Calculated properties

Calculations on gaseous SiFClBr2⁻ (doublet, anion of: dibromochlorofluorosilane) with ωB97X-D3(BJ) yield a Cl–Si–F interatomic angle of 103 degrees.
Calculations on gaseous SiFCl2Br (name: bromodichlorofluorosilane) with ωB97X-D3(BJ) yield a Cl–Si–F interatomic angle of 108 degrees.